First-principles data

| Compound | Space group | System | Theory | Remark | Result |
|---|---|---|---|---|---|
| orthorhombic Cu-Au-In compound CuAuIn | Imma | - | PET-OMat-S (machine-learned potential) | - | lowest Γ-point phonon frequency excluding acoustic modes (imaginary reported as negative) -29.59 cm-1 |
| alpha-plumbic oxide | - | +1% uniaxial strain along [100], other dimensions held | r2SCAN meta-GGA | - | lowest Γ-point phonon frequency excluding acoustic modes (imaginary reported as negative) 82.00 cm-1 |
| Heusler ZrRu<sub>2</sub>Sn | - | -1% biaxial strain in the (001) plane | HSE06 hybrid DFT | - | lowest Γ-point phonon frequency excluding acoustic modes (imaginary reported as negative) 191.2 cm-1 |
| monoclinic SnGeSi<sub>4</sub> | Cm | - | DFT (PBEsol) | - | lowest Γ-point phonon frequency excluding acoustic modes (imaginary reported as negative) 77.36 cm-1; κ<sub>l</sub>,avg (300 K) 28.68 W/m-K; lattice thermal conductivity (κ<sub>xx</sub> + κ<sub>yy</sub> + κ<sub>zz</sub>)/3 at 300 K with one isotope per element 31.20 W/m-K |
| tetragonal PoAlGaO<sub>4</sub> | I-4m2 | - | DFT (PBEsol) | - | lowest Γ-point phonon frequency excluding acoustic modes (imaginary reported as negative) 40.15 cm-1 |
| orthorhombic Be<sub>2</sub>C<sub>3</sub> (beryllium carbide) | Pnnm | +3.6% uniaxial strain along [010], other dimensions held | r2SCAN meta-GGA | - | lowest Γ-point phonon frequency excluding acoustic modes (imaginary reported as negative) 257.3 cm-1; mean electronic dielectric constant ε<sub>∞</sub> 6.867; polarization-averaged long-wavelength refractive index 2.621 |
| rhombohedral NaGaIn<sub>2</sub>Br<sub>6</sub> (sodium gallium indium bromide) | R-3 | on the lattice of NaGaIn2Cl6 | DFT (PBEsol) | - | lowest Γ-point phonon frequency excluding acoustic modes (imaginary reported as negative) 32.17 cm-1; mean electronic dielectric constant ε<sub>∞</sub> 5.728; polarization-averaged long-wavelength refractive index 2.393 |
| rhombohedral YB (yttrium boride) | R-3m | - | DFT (PBEsol) | - | lowest Γ-point phonon frequency excluding acoustic modes (imaginary reported as negative) 137.7 cm-1; e-ph resistivity at 300 K (I ∥ ab) 23.98 micro-ohm cm; phonon-limited resistivity along the c axis at 300 K 58.05 micro-ohm cm; electron-phonon interaction constant lambda 0.497; mean free path of electrons at 300 K 3.960 nm |
| Cs2Cd2SSe2 | C2/m | +1% biaxial strain in the (100) plane | DFT (PBEsol) | - | lowest Γ-point phonon frequency excluding acoustic modes (imaginary reported as negative) 25.41 cm-1 |
| cubic Gd<sub>3</sub>ScO (gadolinium scandium oxide) | Pm-3m | -1.2% biaxial strain in the (001) plane | MACE-MPA-0 (machine-learned potential) | not the ground state | lowest Γ-point phonon frequency excluding acoustic modes (imaginary reported as negative) 84.44 cm-1 |
| CsBeAs | C2/m | - | DFT (PBEsol) | - | lowest Γ-point phonon frequency excluding acoustic modes (imaginary reported as negative) 37.63 cm-1; mean electronic dielectric constant ε<sub>∞</sub> 6.361; polarization-averaged long-wavelength refractive index 2.522 |
| hexagonal Ca<sub>3</sub>SeC<sub>3</sub> | P-6m2 | -2.25% uniaxial strain along [0001] | WC | - | lowest Γ-point phonon frequency excluding acoustic modes (imaginary reported as negative) 75.34 cm-1 |
| Ga3In2Bi5 | I-4m2 | +0.8% biaxial strain in the (100) plane | DFT (PBEsol) | - | lowest Γ-point phonon frequency excluding acoustic modes (imaginary reported as negative) 23.86 cm-1 |
| monoclinic ordered PdTeSe<sub>0.5</sub>S<sub>0.5</sub> | Pm | - | DFT (PBEsol) | - | lowest Γ-point phonon frequency excluding acoustic modes (imaginary reported as negative) 82.88 cm-1; electron-phonon interaction constant lambda 0.485; mean free path of electrons at 300 K 6.196 nm |
| trigonal TiSnTaSe<sub>6</sub> (titanium tin tantalum selenide) | P3m1 | +2% biaxial strain in the (10-10) plane, other dimensions held | rVV10 | - | lowest Γ-point phonon frequency excluding acoustic modes (imaginary reported as negative) 15.46 cm-1 |
| tetragonal Mn-Sn compound Mn<sub>2</sub>Sn | P4/nmm | - | PET-OMat-S (machine-learned potential) | - | lowest Γ-point phonon frequency excluding acoustic modes (imaginary reported as negative) 79.83 cm-1 |